We ran MS-PBEl on Hf2TiTe3H6 (Cm) and found that its formation energy referenced to the R3m phases of HfTeH2 and TiTeH2 is 6.554 meV/atom.